First-principles data

r2SCAN-L gives LaAuAl₅Ga in No. 99 (remark: doubtful: it includes the strain energy of another functional's geometry) a ΔH_mix relative to LaAuGa₆ (P4/mmm) and LaAuAl₆ (P4/mmm) of -44.71 meV per atom.